DFT results

formula & symmetry & system & method & remark & ionization energy [eV] \\
\hline
Pb3Sn2S2Se3 & R-3m & (11-20) surface, 6.4 Å film & DFT (PBEsol) & - & 4.35 \\
Janus SnSSe & - & two-dimensional crystal, 5L & r2SCAN+D3(BJ) & doubtful & 6.65 \\
Al$_{2}$InAs$_{3}$ & Imm2 & (010) face, film thickness 12.4 Å & SCAN & - & 5.36 \\
rutile GeO$_{2}$ & - & (100) face, film thickness 6.6 Å & LAK & - & 8.93 \\
BaHfSbBi & R3m & (11$\bar{2}$0) face, film thickness 4.4 Å & DFT (PBE) & - & 3.99 \\
Ga3As2Sb & Imm2 & (010) surface, 12.6 Å film & DFT (PBE) & - & 4.60 \\
InGaP2 & P3m1 & (11-20) surface, 6.0 Å film & DFT-LDA & - & 5.66 \\
PbCa$_{2}$O$_{4}$ & Pbam & (010) face, film thickness 14.6 Å & MS2 & - & 5.00 \\
BN & P$\bar{6}$m2 & two-dimensional crystal, 5L & DFT (PBE) & - & 5.74 \\
InBr & Cmcm & (010) face, film thickness 18.1 Å & HSE06 hybrid DFT & - & 4.46 \\
PbSnBa$_{2}$O$_{6}$ & - & (100) slab, approximately 9 Å thick & PBEsol+D3(BJ) & - & 5.93 \\
thortveitite-type Mg$_{2}$As$_{2}$O$_{7}$ & C2/m & (110) face, film thickness 15.3 Å & DFT (PBEsol) & - & 7.62 \\
SnSrO$_{2}$ & P2$_{1}$/m & (010) face, film thickness 6.6 Å & DFT (PBEsol) & - & 3.96 \\
InSb3Se3Te3 & - & neutral Te-on-Se antisite (site 1 of 3) in a sheet, 20-atom cell & DFT (PBEsol) & doubtful & 5.34 \\
HfTiO4 & Pmma & (100) surface, 3.9 Å film & DFT (PBE) & - & 6.85 \\
LiCuHf2Se5 & Cmcm & sheet, 2 layers & HSE06 hybrid DFT & - & 5.17 \\